Simulation summary

transition state of the gas-phase protolysis MoO2(acac)2 + N2H4 → MoO2(NH2NH)(acac) + Hacac, singlet path; Hacac: acetylacetone (enol), acac: acetylacetonate by ωB97X-D3(BJ) → r_H–O (forming bond) 1.03 Å, MBO of the forming H–O bond 0.81
intermediate of the gas-phase protolysis Ir(hfac)(CO)2 + HI → IrI(CO)2 + Hhfac, singlet, whose only reacting bonds are the old Ir-O and the new Ir-I; Hhfac: hexafluoroacetylacetone (enol), hfac: hexafluoroacetylacetonate by ωB97X-D3(BJ) → separation of the hydrogen and oxygen atoms between which the reaction forms a bond 2.56 Å, Mayer bond index of the H-O bond that the reaction creates 0.00